{"compound": "zincblende Si0.5Ge0.5", "system": "Pd(Si), an ordered alloy, charge +1, spin 1/2, about C3v symmetry, nucleus: Pd with 4 Ge at 2.43 to 2.45 Å, part of the defect, 2.43 Å from the atom with the most spin", "method": "PBEsol on HSE06 geometries", "remark": "sensitive to the k-mesh", "Voronoi spin population of the atom [electrons]": 0.171}